First-principles data

Bi2BaCl8 (#12) by AM05 => mean electron effective mass 0.63 m_e
CsYHgSe3 (Cmcm) by PBEsol => mean electron effective mass 0.21 m_e
Zn3Cd3S4Se2 (#156) by PBE => mean electron effective mass 0.12 m_e
Ta2LiNaO6 (#146) by optB88-vdW => mean electron effective mass 0.89 m_e
WSSe (#160), 2D slab, thickness of 3 layers by LAK (remark: doubtful) => mean electron effective mass 0.35 m_e
InTlS2 (#23) by mBJ => mean electron effective mass 0.50 m_e
Bi2Sb2Se3Te3 (#8), 2D slab, thickness of 2 layers by PBE+D3(BJ) => mean electron effective mass 0.11 m_e
ZnPS3 (#12) by r2SCAN+D3(BJ) => mean electron effective mass 0.33 m_e
SiS2 (#137), 2D slab, thickness of 3 layers by rSCAN => mean electron effective mass 0.28 m_e
MgSiO3 (#12) by LDA => mean electron effective mass 0.39 m_e
PbAg2SiS4 (#39) by PBEsol (remark: doubtful: the gap is so narrow that the bands may be inverted) => mean electron effective mass 0.48 m_e
ordered Hf0.25Zr0.75O2 (#121) by PBEsol => mean electron effective mass 0.78 m_e
GaInSeTe (#160), 2D slab, thickness of 2 layers by PBEsol => mean electron effective mass 0.13 m_e
V2InYO8 (#82) by PBEsol (remark: doubtful) => mean electron effective mass 2.05 m_e
Ga2InScO6 (#8) by RPBE => mean electron effective mass 0.30 m_e
W2MoS6 (#8), 2D slab, thickness of 2 layers by PBE+D3(BJ) (remark: doubtful) => mean electron effective mass 0.39 m_e